GaN (space group P63mc), interstitial F at the threading mixed (a+c) dislocation, Burgers vector 1/3⟨11-23⟩, line along [0001], glide plane (1-100), lowest core structure found, one defect per 10.4 Å of line / HSE06 on r2SCAN geometries (remark: the same calculation in r2SCAN missed its lab check in Si; the core shifts or is rebuilt, so it depends on the defects' spacing; may not be converged with the cell's size; the clean core glided as it trapped holes) / defect–dislocation interaction energy, attraction counted as positive, Fermi energy 1 eV above the valence band edge 5.06 eV / defect–dislocation interaction energy, attraction counted as positive, Fermi energy 2.79 eV above the valence band edge 3.29 eV
Ge (space group Fd-3m, No. 227), interstitial N at the 30° Shockley partial, Burgers vector 1/6⟨112⟩, line along ⟨110⟩, glide plane (111), core structure: glide set, with its core atoms paired along the line, one defect per 16.1 Å of line / dielectric-dependent r2SCAN hybrid on r2SCAN geometries (remark: the same calculation in r2SCAN missed its lab check in Si; an electronic state is unsure) / dislocation binding energy of the defect with charge -1, positive if attractive 1.61 eV
SiC (space group P63mc), O on C's site at the C core of the basal 30° Shockley partial, 4H polytype, Burgers vector 1/3⟨1-100⟩, line along ⟨11-20⟩, glide plane (0001), core structure: glide set, with its core atoms paired along the line, one defect per 12.3 Å of line / dielectric-dependent r2SCAN hybrid on r2SCAN geometries (remark: the same calculation in r2SCAN missed its lab check in Si) / Eb to the dislocation (Eb > 0 attractive), EF at midgap, q_core = 0, q_bulk = +2 3.77 eV
Mo (space group Im-3m, No. 229), Ta on Mo's site at the 1/2⟨111⟩ 71° mixed dislocation, 1/2⟨111⟩(110) slip system, dislocation line along ⟨111⟩, one defect every 8.1 Å along the dislocation / r2SCAN on PBEsol geometries (remark: this method missed its lab check in other metals) / Eb to the dislocation, positive if attractive 0.18 eV
GaAs (space group F-43m, No. 216), Te on As's site at the Ga core of the 30° Shockley partial, Burgers vector 1/6⟨112⟩, line along ⟨110⟩, glide plane (111), core structure: glide set, with its core atoms paired along the line, one defect per 16.0 Å of line / dielectric-dependent r2SCAN hybrid on r2SCAN geometries (remark: the same calculation in r2SCAN missed its lab check in Si; includes the potential of a charged line, which depends on the cell) / dislocation binding energy of the defect with charge +1, positive if attractive 0.44 eV
Si (space group Fd-3m, No. 227), interstitial Ti at the Lomer edge dislocation, Burgers vector 1/2⟨110⟩, line along ⟨110⟩, glide plane (001), core structure: 5/7 ring, one defect per 15.4 Å of line / r2SCAN (remark: this method missed its lab check; the clean core has a lower form, which was corrected for; the crystal between the cell's cores is strongly sheared) / defect–dislocation interaction energy, attraction counted as positive, Fermi energy 0.21 eV above the valence band edge 0.32 eV / defect–dislocation interaction energy, attraction counted as positive, Fermi energy 0.54 eV above the valence band edge 0.59 eV